Computed values

crystal & system & functional & remark & I$_{IR}$ per cell (in-plane, x + y) [km/mol] \\
\hline
H-passivated Si(001)-2×1 & band of the Si-H stretch of SiH bonded to three Si (one mode per cell) at the reacting site before the step BH3(g) + H* → BH2* + H2(g) (at a surface Ge atom next to Si), supercell cross-section 2.4 nm² & DFT-PBEsol & not checked against measurements; rough, from few k-points & 19 \\
bare α-quartz SiO2(0001), closed by siloxane bridges & band of the Hf-Cl stretch of Cl bonded to Hf (one mode per cell) at the reacting site after the step HfCl4 → HfCl3* + Cl*, supercell cross-section 1.4 nm² & DFT-PBEsol & not checked against measurements; the product may have lower forms; rough, from few k-points & 28 \\